Computed values

## Nb1 Se1 Te5 Ti2 [Cm]
HSE06 results
remark: doubtful: it includes the strain energy of another functional's geometry
mixing enthalpy with respect to C2/m NbTi<sub>2</sub>Te<sub>6</sub> and C2/m NbTi<sub>2</sub>Se<sub>6</sub>: -1.124 meV per atom

## NbTi2TeSe5 [Cm]
r²SCAN+SOC results
remark: doubtful: it includes the strain energy of another functional's geometry
mixing enthalpy with respect to C2/m NbTi<sub>2</sub>Te<sub>6</sub> and C2/m NbTi<sub>2</sub>Se<sub>6</sub>: 2.870 meV per atom